Simulation summary

formula	system	theory	remark	thermochemical threshold Eth(0 K) [eV]
gas-phase dissociative electron attachment e⁻ + Sn(NHMe)(NEtMe) → Sn(NHMe) + NEtMe⁻	-	CCSD(T)//ωB97X-D3(BJ)	not checked against measurements	2.10
gas-phase dissociative ionization e⁻ + Ti(NCO)(NMe2)3 → Ti(NCO)(NMe2)2 + NMe2⁺ (rearranged) + 2 e⁻	-	r2SCAN-D4//ωB97X-D3(BJ)	not checked against measurements	9.37
gas-phase dissociative electron attachment e⁻ + Se(NHMe)(NEtMe) → Se(NHMe) + NEtMe⁻	-	CCSD(T)//ωB97X-D3(BJ)	not checked against measurements	1.32
the gas-phase dissociative ionization e⁻ + MoCl4(thf)2 → MoCl4(thf) + THF⁺ + 2 e⁻	thf: tetrahydrofuran	B2GP-PLYP-D3(BJ)//ωB97X-D3(BJ)	not checked against measurements	10.16
gas-phase dissociative ionization e⁻ + Hf(NMe2)(OEt) → Hf(OEt)⁺ + NMe2 + 2 e⁻	-	CCSD(T)//ωB97X-D3(BJ)	not checked against measurements; spin-contaminated	10.03
gas-phase dissociative ionization e⁻ + Hf(iPr)(NMe2)3 → Hf(NMe2)3 + iPr⁺ + 2 e⁻	-	ωB97M-V//ωB97X-D3(BJ)	not checked against measurements	10.36
gas-phase dissociative ionization e⁻ + V(tBu)Cl3 → V(tBu)Cl2⁺ + Cl + 2 e⁻	-	B2GP-PLYP-D3(BJ)//ωB97X-D3(BJ)	not checked against measurements; spin-contaminated	11.30
gas-phase dissociative electron attachment e⁻ + InCl2(iPr-amd) → InCl(iPr-amd)⁻ + Cl	iPr-amd: N,N'-diisopropylacetamidinato	r2SCAN-D4//ωB97X-D3(BJ)	not checked against measurements	1.87
gas-phase dissociative electron attachment e⁻ + MgCl(NEtMe) → Mg(NEtMe)⁻ + Cl	-	CCSD(T)//ωB97X-D3(BJ)	not checked against measurements	3.72
the gas-phase ion-pair formation e⁻ + BMe2(Me-amd) → BMe(Me-amd)⁺ + CH3⁻ + e⁻	Me-amd: N,N'-dimethylacetamidinato	B2GP-PLYP-D3(BJ)//ωB97X-D3(BJ)	not checked against measurements	8.46
gas-phase ion-pair formation e⁻ + YEt2(OH) → YEt(OH)⁺ (rearranged) + C2H5⁻ + e⁻	-	B2GP-PLYP-D3(BJ)//ωB97X-D3(BJ)	not checked against measurements	8.34
gas-phase dissociative ionization e⁻ + NiCl2(NHMe2) → NiCl(NHMe2)⁺ + Cl + 2 e⁻	-	CCSD(T)//ωB97X-D3(BJ)	not checked against measurements	10.99
gas-phase dissociative electron attachment e⁻ + MgCp(OtBu) → Mg(OtBu)⁻ + Cp	-	PBE0-D3(BJ)//ωB97X-D3(BJ)	not checked against measurements	2.18
the gas-phase dissociative ionization e⁻ + Cr(C6H6) → Cr + C6H6⁺ + 2 e⁻	-	ωB97M-V//ωB97X-D3(BJ)	not checked against measurements; unsure, as CCSD(T) disagrees	9.14
gas-phase dissociative electron attachment e⁻ + PdCp2 → PdCp + Cp⁻	-	ωB97M-V//ωB97X-D3(BJ)	not checked against measurements; a ground state's spin is unsure; a structure keeps a stray imaginary mode	0.53
gas-phase dissociative electron attachment e⁻ + Cr(C2Me2)(CO)4 → Cr(CO)4⁻ + MeC≡CMe	C2Me2: 2-butyne	PBE0-D3(BJ)//ωB97X-D3(BJ)	not checked against measurements	0.32
gas-phase dissociative ionization e⁻ + Cu(nacnac)(N2) → Cu(nacnac) + N2⁺ + 2 e⁻	nacnac: N,N'-dimethyl-2,4-pentanediiminato	ωB97M-V//ωB97X-D3(BJ)	not checked against measurements	16.40
gas-phase ion-pair formation e⁻ + MgCp(NHtBu) → Mg(NHtBu)⁺ (rearranged) + Cp⁻ + e⁻	-	ωB97M-V//ωB97X-D3(BJ)	not checked against measurements	8.39
gas-phase dissociative ionization e⁻ + Rh(iPr-amd)(C2H4) → Rh(iPr-amd) + C2H4⁺ + 2 e⁻	iPr-amd: N,N'-diisopropylacetamidinato	r2SCAN-D4//ωB97X-D3(BJ)	not checked against measurements; a ground state's spin is unsure	12.34
gas-phase ion-pair formation e⁻ + MgCp(NEt2) → Mg(NEt2)⁺ (rearranged) + Cp⁻ + e⁻	-	ωB97M-V//ωB97X-D3(BJ)	not checked against measurements	8.39
gas-phase ion-pair formation e⁻ + Mn(OH)(acac) → Mn(acac)⁺ + OH⁻ + e⁻	acac: acetylacetonato	r2SCAN-D4//ωB97X-D3(BJ)	not checked against measurements	8.92
gas-phase ion-pair formation e⁻ + GeMe2(iPr) → GeMe(iPr)⁺ + CH3⁻ + e⁻	-	CCSD(T)//ωB97X-D3(BJ)	not checked against measurements	9.71
gas-phase dissociative electron attachment e⁻ + NbCl4(OtBu) → NbCl4 + OtBu⁻	-	B2GP-PLYP-D3(BJ)//ωB97X-D3(BJ)	not checked against measurements	1.90
gas-phase dissociative ionization e⁻ + NbPhCl4 → NbCl4⁺ + Ph + 2 e⁻	-	B2GP-PLYP-D3(BJ)//ωB97X-D3(BJ)	not checked against measurements	9.99
the gas-phase ion-pair formation e⁻ + SnCl2(SMe2) → SnCl2⁻ + Me2S⁺ + e⁻	-	CCSD(T)//ωB97X-D3(BJ)	not checked against measurements	7.90
SbH2 + rearranged NiPr2⁺ + 2e⁻ channel in the electron ionization of gas-phase SbH2(NiPr2)	-	B2GP-PLYP-D3(BJ)//ωB97X-D3(BJ)	not checked against measurements	6.59
the gas-phase dissociative ionization e⁻ + SnF4(CO) → SnF3(CO)⁺ + F + 2 e⁻	-	CCSD(T)//ωB97X-D3(BJ)	not checked against measurements	13.53
gas-phase dissociative electron attachment e⁻ + LaCl2(OEt) → LaCl(OEt) + Cl⁻	-	B2GP-PLYP-D3(BJ)//ωB97X-D3(BJ)	not checked against measurements	1.73
dissociative ionization of gaseous Cr(CO)4(OH2) to Cr(CO)4⁺ + H2O + 2e⁻ by electron impact	-	B2GP-PLYP-D3(BJ)//ωB97X-D3(BJ)	not checked against measurements; a ground state's spin is unsure	9.12
gas-phase dissociative ionization e⁻ + Sn(OH)(iPr-amd) → Sn(iPr-amd) + OH⁺ + 2 e⁻	iPr-amd: N,N'-diisopropylacetamidinato	r2SCAN-D4//ωB97X-D3(BJ)	not checked against measurements	16.81
the gas-phase dissociative electron attachment e⁻ + La(NH2)(OiPr)2 → La(NH2)(OiPr)⁻ + OiPr	-	PBE0-D3(BJ)//ωB97X-D3(BJ)	not checked against measurements	3.99
gas-phase dissociative electron attachment e⁻ + WCl5(thf) → WCl4(thf)⁻ + Cl	thf: tetrahydrofuran	B2GP-PLYP-D3(BJ)//ωB97X-D3(BJ)	not checked against measurements	1.14